DFT results

| crystal | symmetry | case | theory | remark | result |
|---|---|---|---|---|---|
| copper (Cu) | #225 | Co solute atom at the (100) surface, (9 -1 1) vicinal slab, no reconstruction, steps ∥ [011], terraces 11.4 Å across, 1 Co/7.6 Å of step, Co-for-Cu substitution at the step edge | DFT (PBEsol) | - | μ(Co) 1.7 Bohr magnetons |
| amorphous In-Ga-Zn-O (In:Ga:Zn = 1:1:2) | - | O atom (bonded to 2 In and 2 Zn at 1.90 to 2.24 Å), quenched, defect-free, sample ID 8 | r2SCAN with semicore states | such values missed their lab check; a learned potential made the glass | nuclear quadrupole coupling constant C_Q of ¹⁷O 2.47 MHz |
| bare GaN(10-10) following fluorine adsorption, 8.1 × 10¹⁴ cm⁻² F added | - | surface area of 0.99 nm² per cell | HSE06//r2SCAN+rVV10 | a rebuilt layer, which a real surface needn't reach | vacuum level offset between the modified and unmodified surfaces (modified minus unmodified), referenced to the bulk-like region of the slab 1.96 eV |
| adsorbed ZrCl4 on clean RuO2(110) | - | intact molecule, surface coverage 0.85 nm^-2 | rev-vdW-DF2 | the same calculation in r2SCAN+rVV10 missed its lab check; partly dissociated, with a bond stretched by over 18% | adsorption energy E_ads (negative = exothermic) -3.17 eV |
| dimolybdenum carbide (Mo2C) | #60 | sodium impurity atoms dissolved, rich limits from the elemental reference phases or the onset of spontaneous vacancy formation, neglecting secondary compound phases | r2SCAN meta-GGA | this method missed its lab check | equilibrium activation energy for diffusion by the Mo vacancy mechanism, relative to its most stable site (Mo-rich limit) 5.16 eV; equilibrium E_a for Mo-vacancy-assisted diffusion from the ground-state site, C-rich 4.91 eV |
| non-crystalline Sc2O3 | - | one N2 molecule, deepest energy well in a single cell, centered 1.29 Å from the closest atom of the undisturbed matrix, with a closest contact of 2.36 Å between N and Sc | PBE0-D3(BJ) on r2SCAN+rVV10 geometries | not checked against measurements; a learned potential made the glass; bonds of the glass change; for the intact gas, which may also react with the glass | E_sol (vs. free gas, < 0 if bound) 1.85 eV |
| loss of one H atom from adsorbed BH3 to the Rh(211) surface, leaving BH2* and H*, at a boron precoverage of 10.3 atoms per nm² | - | in-plane cell area 1.07 nm² | r2SCAN+rVV10//rev-vdW-DF2 | not checked against measurements; the slab's lower magnetic state isn't used | reaction energy at infinite separation of the adsorbed species -0.40 eV |
| protolysis of Rh(MeCp)(C6H8) with HCOOH in the gas phase, yielding Rh(HCOO)(C6H8) + MeCpH | - | MeCpH: 1-methylcyclopentadiene, chd: 1,3-cyclohexadiene | PBE0-D3(BJ)//ωB97X-D3(BJ) | the same calculation in ωB97M-V missed its lab check on activation energies | singlet TS enthalpy relative to isolated reactants (T = 298 K) 101.1 kJ mol⁻¹ |
| wet-etch step in which aqueous F⁻ breaks the Si-Ge bond of the SiGe cluster model Si(OH)F2-GeH3 | - | 3 additional explicit water molecules, 1 M etchant, associative pathway, not the lowest path found | ωB97M-V/SMD//B3LYP-D4 | this method missed its lab check; ωB97M-V's barriers for Ge and SiGe are far above those from measured etch rates | activation free energy at 25 °C (largest rise from the reactants or any earlier minimum) 53.9 kJ mol⁻¹ |
| beta-silicon nitride | #176 | Si_{N}-C_{N} associate, charge -1, spin 1/2, on the N site with 3 Si at a mean 1.73 Å and the N site with 3 Si at a mean 1.73 Å, about C1 symmetry, nucleus: Si with 3 N at 1.73 to 1.74 Å and 1 Si at 2.19 Å, 3.55 Å from the atom with the most spin | HSE06 hybrid DFT | this charge is never the stable one; the isotropic part lacks core polarization | ²⁹Si HFC A_xx (principal value of smallest magnitude) -63.3 MHz; ²⁹Si hyperfine parameter A_2 (principal values ordered by magnitude) -64.5 MHz; largest-magnitude principal value of the ²⁹Si hyperfine tensor -73.2 MHz |
| alpha-quartz silica | #154 | V_{O}-S_{O} associate, charge +1, spin 1/2, about C1 symmetry, nucleus: S with 2 Si at 2.10 Å, part of the defect, 2.1 Å from the atom with the most spin | DD-PBE0 on HSE06 geometries | this charge is never the stable one | ∫(ρ↑ − ρ↓) dV over the atom's Voronoi cell 0.102 electrons |
| pristine In0.5Ga0.5As(110) | - | F atom (bonded to C; one of 6 alike) of intact adsorbed hexafluoroacetylacetone (enol), surface coverage 0.69 nm⁻² | r2SCAN ΔSCF on r2SCAN+rVV10 geometries | its lab check passed, but had no case like this; the alloy is an ordered stand-in | F 1s core-level binding energy (CLBE, from the surface's pre-adsorption vacuum level, aligned to one measured peak) 692.61 eV |
| baddeleyite (zirconia) | - | H_{i}-Ca_{Zr} associate, charge -1, atom: Ca with 1 H at 2.19 Å and 7 O at 2.25 to 2.38 Å, part of the defect | r2SCAN meta-GGA | - | ground-state Bader charge of Ca 1.55 e |
| Si2H6* + F* → SiH3SiH2* + HF* on Si/Ti-terminated C54-type TiSi2(131) (a < b < c setting) | - | - | RPBE//rev-vdW-DF2 | - | E_TS − E_IS, with the reactants adsorbed separately as the initial state 2.08 eV |
| Ge(100)-(2×1):H with one H bonded to each Ge of every dimer | - | band of the symmetric Hf-N stretch of N bonded to two C and Hf (mixed with the rock of CH3 bonded to N; symmetric N-C stretch of CH3 bonded to N; one mode per cell) at the reacting site after the step Ge-H* + Hf(NMe2)4 → Ge-Hf(NMe2)3* + HNMe2, in-plane cell area of 1.3 nm² | DFT (PBEsol) | not checked against measurements; the product may have lower forms; rough, from few k-points | infrared intensity per cell, sum of the two in-plane polarizations 45 km/mol |
| adsorbed CH3C(CH2)CH2 on Al/Ru-terminated RuAl(110) | - | - | rev-vdW-DF2 | - | net Bader charge of the adsorbate -0.49 e; change in work function due to adsorption of one adsorbate per 1.01 nm² -0.62 eV; largest harmonic frequency of the adsorbed species 3055 1/cm |
| a shorted capacitor of polar (Pca21) HfO2 (001) between Mo(110) electrodes | - | 8 cation planes thick, bcc Mo strained to fit the film, abrupt single-domain model, polarization counted from cubic fluorite, with 1/2 N added for each outermost cation at its top interface | TASK on r2SCAN+rVV10 geometries | not checked against measurements | shift in the average of the top and bottom electron barriers on switching the polarization from down to up -0.31 eV |
| cubic cadmium sulfide | #216 | Pt_{i} | r2SCAN with HSE06 band edges | a lower state may be missing; a further charge may be stable | most positive stable charge 2 e; lowest stable charge state q 0.00 e |
| OH-terminated anatase TiO2(001) (4.7 terminal OH nm⁻²) | - | Cl atom (bonded to Zr, and to Ti of the surface; one of 3 alike) of intact adsorbed ZrCl4, surface coverage 0.78 nm⁻² | PBEsol ΔSCF on r2SCAN+rVV10 geometries | not checked against measurements; the real surface's full reconstruction is left out | Cl 2p3/2 binding energy minus that of Cl bonded to Zr in gaseous ZrCl4 -1.98 eV |
| amorphous In-Ga-Zn-O (In:Ga:Zn = 3:1:2) | - | O atom (neighbours Zn at 2.02 Å (which has 4 O), Zn at 2.02 Å (4 O), In at 2.08 Å (5 O), In at 2.10 Å (5 O); 2.67 Å from the defect) at an O vacancy (charge +2; the missing O was bonded to 4 In; nearest metals In at 2.0 Å, In at 2.3 Å, In at 2.4 Å, In at 2.4 Å and Ga at 3.3 Å), 1 eV line broadening, absolute energy scale set by the measured peak of ZnO | LAK with a full core hole on r2SCAN geometries | such values missed their lab check; a learned potential made the glass; includes a lasting rearrangement of the glass | O K-edge onset energy (σ = 0.25 Mb) 530.58 eV; O K-edge XAS centroid (528–548 eV) 538.36 eV; photon energy of the 1st of 5 absorption maxima at the oxygen K edge 530.9 eV; absorption peak position E_peak at the O K edge (peak 2 of 5) 533.8 eV; O K-edge XAS peak energy E_peak (3rd of 5) 536.1 eV; E_peak (O K-edge XAS, peak 4 of 5) 537.8 eV |
| Si4O5N2 on (001)-oriented Si | - | Si atom (bonded to 2 O at 1.62 to 1.64 Å, 1 F at 1.67 Å and 1 N at 1.73 Å; bonded to the added F; 1.8 Å into the amorphous Si4O5N2 from the interface) at an O vacancy with added F (charge +1; 0.3 Å into the amorphous Si4O5N2 from the interface) in a stack | r2SCAN ΔSCF on HSE06 geometries | atoms' shifts narrowly missed their lab check; one small model of the interface; a final state kept from drawing electrons into an empty level; the frozen core made Si's shifts 12% too large in test molecules; includes this model's interface dipole | BE(Si 2p) − mean BE(Si 2p inside defect-free Si) 5.35 eV |
| amorphous In-Ga-Zn-O (In:Ga:Zn = 3:1:1) | - | O atom (bonded to 3 In and 1 Zn; 2.91 Å from the defect) at an O vacancy holding one H (charge -1; as H on metal; the missing O was bonded to 2 In and 2 Zn; nearest metals Zn at 1.9 Å, In at 2.2 Å, In at 2.3 Å, Zn at 2.3 Å and Zn at 3.0 Å) | LAK on r2SCAN geometries | such values missed their lab check; a learned potential made the glass; it may ionize in a larger cell; metals trap two of the electrons, and in HSE06 such forms are almost never as stable as charge +1 | nuclear quadrupole coupling constant C_Q of ¹⁷O 2.21 MHz |
| InGaZnO4 (amorphous, quench rate = 3 K/ps) | - | O atom (bonded to 2 Ga and 1 Zn; 3.51 Å from the defect) at interstitial H (charge -1; as H on metal; nearest metals In at 1.8 Å, Zn at 2.5 Å, Ga at 2.9 Å, In at 3.1 Å and Ga at 3.1 Å) | HSE06 on r2SCAN geometries | such values missed their lab check; a learned potential made the glass; usually not the lowest form at this charge; includes a lasting rearrangement of the glass | nuclear quadrupole coupling constant C_Q of ¹⁷O 5.59 MHz |
| titanium monosilicide (TiSi) | #62 | migration of the Ar interstitial | RPBE on rescaled r2SCAN geometries | not checked against measurements; the small cell strains the interstitial, raising its energy; the small cell strains the saddle, raising its energy; one hop wasn't confirmed by a DFT saddle, so a barrier may be higher | activation energy for migration along [010] neglecting zero-point energy 1.30 eV; energy barrier for [010] diffusion with zero-point vibrational energy from r2SCAN 1.29 eV |